Simulation summary

orthorhombic HgO, O-site N, 1 in 16 by PBE+D3(BJ) -> net spin magnetization integrated over the cell 0.998 Bohr magnetons, maximum atom-resolved spin moment 0.516 Bohr magnetons
Pt3 S2 Se4, 2D sheet by revPBE -> VBM depth below vacuum 5.7 eV
ordered Bi$_{2}$S$_{1.5}$Te$_{1.5}$ [#8], 2D sheet, 1 layer by optB86b-vdW (remark: doubtful) -> EA 4.4 eV
spinel Zn$_{2}$SnO$_{4}$ by PBEsol -> formation energy from the elements -1.5 eV per atom
ordered Ta$_{0.5}$Nb$_{0.5}$C [#187], (11$\bar{2}$0) slab, 3.7 Å film by PBE -> electron work function 3.9 eV
Li2AuGa [F-43m], (110) surface, 4.4 Å film by PBE+rVV10L (remark: doubtful: it includes the strain energy of another functional's geometry) -> surface formation energy 0.9 J m⁻²
Cs1 Rb1 Se4 Te1 [#8], neutral Te-on-Se antisite defect (site 1 of 2), 28-atom cell, from the pure elements by r2SCAN+D4 (remark: doubtful: it includes the strain energy of another functional's geometry) -> E$_{f}$ 0.2 eV
Al1 As1 Ga1 N1 [#25] by r²SCAN -> D(E) averaged from about 0.4 eV below to about 0.4 eV above E$_{F}$ 0.108 states/eV per atom
As1 Ga1 In1 Sb1 [#160], In-site Cd, 1 in 7 by SevenNet-0 (machine-learned potential) -> substitution energy E$_{sub}$ 0.2 eV
lacunar spinel V$_{4}$GaS$_{8}$ [#216], (001) slab, 9.8 Å film by PBE -> maximum atom-resolved spin moment 1.339 Bohr magnetons
ferroelectric LiNbO$_{3}$, (11$\bar{2}$0) slab, 10.1 Å film by HSE06@PBE -> calculated E$_{g}$ 5.1 eV; vs experimental value: bulk LiNbO3 (R3c): optical gap 3.78 eV
L21 Co$_{2}$FeSi, neutral Si-on-Fe antisite defect, 32-atom cell, from the pure elements by PBE -> E$_{f}$ -0.3 eV
Pt1 S1 Se1 [#12], Pt-site Sb (next to 2 S and 4 Se), 12.5% Sb by PBE+D3(BJ) (remark: doubtful) -> D(E) averaged from about 0.4 eV below to about 0.4 eV above E$_{F}$ 0.246 states/eV per atom
Cd1 Sb2 Sn1 [#160], Sn-site Ga, 1 in 7 by LDA -> D(E) averaged from about 0.4 eV below to about 0.4 eV above E$_{F}$ 0.238 states/eV per atom
Mn1 Ni1 Te4 Zr12 [#189] by PBE -> formation energy from the elements -0.6 eV per atom
3R-MoS$_{2}$ [#160] by optB86b-vdW -> conduction-band effective mass 0.61 m_e; vs experimental value: MoS2 (P63/mmc): electron mass 0.85 m_e (approximate, electron-doped surface layer, density of order 1e13 cm-2, ARPES)
Al9 Nb3 Ti4 [#123], neutral Al-on-Ti antisite defect (site 2 of 3), 32-atom cell, from the pure elements by r²SCAN -> E$_{f}$ 0.1 eV
ordered Ge$_{0.875}$Si$_{0.125}$ [#146] by PBEsol -> a 9.752 angstrom, cell length c 5.993 angstrom
L12 Fe3Ni [Pm-3m], (111) surface, 8.1 Å film by PBEsol -> total magnetic moment per atom 2.0 μB per atom
Al2 B3 N5 [#5], neutral N vacancy (site 1 of 3), 30-atom cell by PBE0@PBE -> calculated width of the largest electronic gap close to E$_{F}$ 1.871 eV, calculated highest occupied to lowest unoccupied eigenvalue gap 1.715 eV, net spin magnetization integrated over the cell 1 Bohr magnetons, maximum atom-resolved spin moment 0.072 Bohr magnetons
NbS2 [P42/mnm], (110) surface, 8.5 Å film by PBE (remark: doubtful: it includes the strain energy of another functional's geometry) -> surface formation energy 0.3 J m⁻²
Ag6 In1 Li1 O4 [#166] by PBE -> stiffness matrix element C33 62.83 GPa, stiffness matrix element C44 4.57 GPa, max. Γ phonon freq. (computed cell) 560.0 cm⁻¹
CaFCl [P3m1], sheet, 1 layer by rVV10 (remark: doubtful) -> EA 2.9 eV
Te2 W1, Te-site P in a sheet, 1 in 24 by PBEsol -> calculated width of the largest electronic gap close to E$_{F}$ 1.136 eV, calculated highest occupied to lowest unoccupied eigenvalue gap 0.000 eV